compound	symmetry	functional	G-modulus [GPa]	Young modulus [GPa]	Poisson ratio	ρ [g/cm³]	B [GPa]	universal anisotropic index
C24H32CuN4O6	P-1, #2	r2SCAN+rVV10	5.9	15.8	0.33	1.51	13.7	5.6